Calculated properties

LaIrSn (P-62m) by r²SCAN -> bulk modulus B_0 112 GPa
RuPd2Be2 (I4/mmm) by r²SCAN -> bulk modulus B_0 194 GPa
TlAuThTe3 (Cmcm) by r²SCAN+rVV10 -> bulk modulus B_0 33 GPa
HfMnSi (Pnma) by r²SCAN -> bulk modulus B_0 138 GPa
Eu4N3Cl (R-3m) by r²SCAN -> bulk modulus B_0 84 GPa
Li3LaSb2 (P-3m1), no spin by r²SCAN+rVV10 -> bulk modulus B_0 45 GPa
Mg3Ag8Ga5 (I4/mmm), no spin by r²SCAN -> bulk modulus B_0 82 GPa
ScNi2Al (Fm-3m) by r²SCAN -> bulk modulus B_0 145 GPa
CdFeO3 (R-3) by r²SCAN -> bulk modulus B_0 162 GPa
Tl2Cd3Se4 (Pnma) by r²SCAN+rVV10 -> bulk modulus B_0 32 GPa
W2NiB2 (Immm) by r²SCAN -> bulk modulus B_0 347 GPa
TiNbC2 (I41/amd) by r²SCAN -> bulk modulus B_0 290 GPa
B6As3S (P-3m1) by r²SCAN+rVV10 -> bulk modulus B_0 49 GPa
GdMnB4 (Cmmm) by r²SCAN -> bulk modulus B_0 191 GPa
Li3SbO4 (lithium orthoantimonate) (C2/c) by r²SCAN -> bulk modulus B_0 97 GPa
Re2Al (I4/mmm) by r²SCAN -> bulk modulus B_0 275 GPa
MgZrCu2 (Fm-3m) by PBE -> bulk modulus B_0 101 GPa
AgLaOS (P4/nmm) by PBE -> bulk modulus B_0 73 GPa
WCo2Ir4Ga (P4/mmm) by r²SCAN -> bulk modulus B_0 271 GPa
Ag2CdBr4 (I-4) by r²SCAN+rVV10 -> bulk modulus B_0 20 GPa
Th3C2S2 (R-3m) by r²SCAN+rVV10 -> bulk modulus B_0 56 GPa
Ca3WO6 (tricalcium tungstate) (R-3) by r²SCAN -> bulk modulus B_0 119 GPa
Hf2Co3NiSi4 (P-4m2) by r²SCAN -> bulk modulus B_0 198 GPa
NaBiMn2O6 (R3) by r²SCAN+rVV10 -> bulk modulus B_0 110 GPa